Computed values

r²SCAN predicts that Li3Mn2TiS6 in C2/m has a Mn–S nearest-neighbor distance of 2.42 angstrom, a Ti–S nearest-neighbor distance of 2.43 angstrom and a Li–S nearest-neighbor distance of 2.58 angstrom. r2SCAN+U gives CuMnSbO6 in P42nm a Mn–O nearest-neighbor distance of 1.88 angstrom, a Cu–O nearest-neighbor distance of 1.96 angstrom and a Sb–O nearest-neighbor distance of 1.97 angstrom.